DFT results

LAK on r2SCAN geometries predicts that an O atom (bonded to 2 In, 1 Ga and 1 Zn at 1.91 to 2.54 Å) in amorphous phase of InGaZnO4 (3 K/ps quench) (defect-free, melt-quenched sample 8) (remark: such values missed their lab check; a learned potential made the glass) has a quadrupole coupling C_Q of ¹⁷O of 3.65 MHz. r²SCAN gives an O atom (bonded to 2 In and 2 Zn; 3.90 Å from the defect) at an O vacancy holding two H (charge +2; as one H on metal and a hydroxyl; the missing O was bonded to 2 In and 2 Zn; nearest metals Zn at 1.9 Å, In at 2.2 Å, In at 2.2 Å, Zn at 2.6 Å and Zn at 3.5 Å) in amorphous oxide with a metal composition of In:Ga:Zn = 2:1:1 (remark: such values missed their lab check; a learned potential made the glass) a quadrupole coupling C_Q of ¹⁷O of 1.69 MHz and a field-gradient asymmetry η of 0.55. r2SCAN with semicore states predicts that an O atom (bonded to 2 In and 2 Zn at 1.99 to 2.19 Å) in amorphous oxide with a metal composition of In:Ga:Zn = 5:1:6 (defect-free, melt-quenched sample 4) (remark: such values missed their lab check; a learned potential made the glass) has a quadrupole coupling C_Q of ¹⁷O of 2.95 MHz. HSE06 on r2SCAN geometries predicts that an O atom (bonded to 1 In, 1 Ga and 1 Zn; 3.85 Å from the defect) at interstitial H (charge -1; as a hydroxyl; nearest metals Ga at 2.3 Å, In at 2.4 Å, Zn at 2.7 Å, In at 2.7 Å and Zn at 2.8 Å) in amorphous In-Ga-Zn oxide (In:Ga:Zn = 2:1:2) (remark: such values missed their lab check; a learned potential made the glass; it may ionize in a larger cell; metals trap two of the electrons, and in HSE06 such forms are almost never as stable as charge +1) has a quadrupole coupling C_Q of ¹⁷O of 4.84 MHz. r²SCAN predicts that an O atom (bonded to 2 In and 1 Ga; 3.66 Å from the defect) at interstitial H (charge -1; as a hydroxyl; nearest metals Ga at 2.4 Å, Zn at 2.5 Å, In at 3.1 Å, Ga at 3.4 Å and Zn at 3.7 Å) in amorphous oxide with a metal composition of In:Ga:Zn = 1:3:2 (remark: such values missed their lab check; a learned potential made the glass; it may ionize in a larger cell; metals trap two of the electrons, and in HSE06 such forms are almost never as stable as charge +1) has a quadrupole coupling C_Q of ¹⁷O of 4.21 MHz and a field-gradient asymmetry η of 0.61. r²SCAN gives an O atom (bonded to 1 In, 1 Ga and 1 Zn; to 1 In, 2 Ga and 1 Zn without the defect; 2.09 Å from the defect) at interstitial H (charge +1; as a hydroxyl; nearest metals Zn at 2.4 Å, In at 2.6 Å, In at 2.6 Å, Ga at 2.9 Å and Ga at 3.0 Å) in amorphous oxide with a metal composition of In:Ga:Zn = 1:2:1 (remark: such values missed their lab check; a learned potential made the glass) a quadrupole coupling C_Q of ¹⁷O of 4.46 MHz and a field-gradient asymmetry η of 0.33. HSE06 on r2SCAN geometries gives an O atom (bonded to 3 Ga; 2.99 Å from the defect) at an O vacancy holding two H (charge +2; as one H on metal and a hydroxyl; the missing O was bonded to 3 Ga; nearest metals Ga at 1.8 Å, Ga at 2.4 Å, Ga at 2.8 Å, Ga at 2.9 Å and Ga at 3.1 Å) in amorphous In-Ga-Zn oxide (In:Ga:Zn = 1:4:1) (remark: such values missed their lab check; a learned potential made the glass) a quadrupole coupling C_Q of ¹⁷O of 5.79 MHz. HSE06 on r2SCAN geometries gives an O atom (bonded to 3 Ga at 1.90 to 1.93 Å) (the lower in coupling of 2 such) in amorphous Ga2O3 (defect-free, quenched sample 2) (remark: such values missed their lab check; a learned potential made the glass) a quadrupole coupling C_Q of ¹⁷O of 5.88 MHz. r²SCAN gives an O atom (bonded to 1 In and 3 Zn at 1.99 to 2.11 Å) in amorphous oxide with a metal composition of In:Ga:Zn = 3:1:2 (defect-free, melt-quenched sample 4) (remark: such values missed their lab check; a learned potential made the glass) a quadrupole coupling C_Q of ¹⁷O of -2.63 MHz and a field-gradient asymmetry η of 0.41. HSE06 on r2SCAN geometries predicts that an O atom (bonded to 2 Ga and 1 Zn at 1.85 to 2.00 Å) in amorphous Ga-Zn-O with Ga:Zn = 5:1 (defect-free, melt-quenched sample 1) (remark: such values missed their lab check; a learned potential made the glass) has a quadrupole coupling C_Q of ¹⁷O of 5.41 MHz. LAK on r2SCAN geometries gives an O atom (bonded to 2 Ga and 1 Zn; 3.23 Å from the defect) at an O vacancy (charge +2; the missing O was bonded to 2 Ga and 1 Zn; nearest metals Ga at 2.1 Å, Zn at 2.4 Å, Zn at 3.1 Å, Ga at 3.2 Å and Zn at 3.5 Å) in amorphous oxide with a metal composition of In:Ga:Zn = 1:1:2 (remark: such values missed their lab check; a learned potential made the glass) a quadrupole coupling C_Q of ¹⁷O of 5.04 MHz. r2SCAN with semicore states predicts that an O atom (bonded to 1 In and 3 Zn at 1.92 to 2.13 Å) in amorphous In-Zn-O with In:Zn = 1:3 (defect-free, melt-quenched sample 1) (remark: such values missed their lab check; a learned potential made the glass) has a quadrupole coupling C_Q of ¹⁷O of -2.94 MHz.